Computed values

As measured, OsS2 (Pa-3) has a cohesive energy of 5.19 eV per atom. Within RPA, pyrite-type OsS2 (Pa-3) (on the r2SCAN structure) is found to have a cohesion energy of 5.17 eV/atom.
Within r²SCAN+rVV10, aeschynite-type CaTa2O6 is found to have a cohesion energy of 7.33 eV/atom.
Within r²SCAN+rVV10, perovskite NaOsO3 is found to have a cohesion energy of 5.13 eV/atom.
As measured, CoO (Fm-3m) has a cohesive energy of 911.8 kJ/mol (298.15 K, atomisation enthalpy at 298 K). rocksalt CoO was studied in r²SCAN, where its cohesion energy equals 4.84 eV/atom.
Within r²SCAN, Be3Al2Si6O18 (P6/mcc) is found to have a cohesion energy of 6.42 eV/atom.
In the lab, MoO2 (P21/c) shows a cohesive energy of 6.03 eV per atom (heats of formation). tugarinovite (MoO2) (r2SCAN+U relaxed structure) was studied in RPA, where its cohesion energy equals 5.56 eV/atom.
NaInO2 (R-3m, no. 166) was studied in r²SCAN+rVV10, where its cohesion energy equals 4.30 eV/atom.
Within r²SCAN, Ag2PdO2 (Immm, no. 71) is found to have a cohesion energy of 3.41 eV/atom.
Within r²SCAN, BeAl2O4 (Pnma) is found to have a cohesion energy of 6.42 eV/atom.
Experimentally, LaN (Fm-3m) has a cohesive energy of 289 kcal/mol (six-coordinate structure). rocksalt LaN was studied in r²SCAN+rVV10, where its cohesion energy equals 6.10 eV/atom.
Within r²SCAN, tetragonal SrWO4 is found to have a cohesion energy of 6.41 eV/atom.
Within r²SCAN, ordered Mg0.75Cd0.25 (P63/mmc, no. 194) is found to have a cohesion energy of 1.64 eV/atom.